Crystal  Symmetry  Method  Mean atomic volume [Å³ per atom]
YMn4B4  P2/c  r²SCAN  11.0
Zr3SnO8  P1  r²SCAN  11.9